First-principles data

Al(iBu)3 adsorbed on α-cristobalite SiO2(101) with 4.9 single silanols per nm², coverage 0.61 per nm², intact by rev-vdW-DF2//r2SCAN+rVV10 (remark: the same calculation in r2SCAN+rVV10 missed its lab check) -> adsorption energy (negative if bound) -1.25 eV